First-principles data

We ran r²SCAN on AgMgCsTe2 (space group I-4m2) and found that its ΔH_f is -0.95 eV atom⁻¹.
We ran PBEsol on AgHg2GaTe4 (space group I-42m) (+2.4% biaxial strain in the (001) plane, other dimensions held) and found that its lowest zone-center optical phonon frequency (negative if imaginary) is 29.10 1/cm.